DFT results

Compound & Symmetry & System & Functional & Density of states within about 0.4 eV of the Fermi level [states/eV per atom] \\
\hline
Tl$_2$AgPdCl$_6$ & I4/m & indium dopant on a thallium site ($\mathrm{In_{Tl}}$), 1 of 6 replaced & r2SCAN & 0.228 \\
Zn$_6$TiMg & P4/mmm & - & PBEsol & 0.538 \\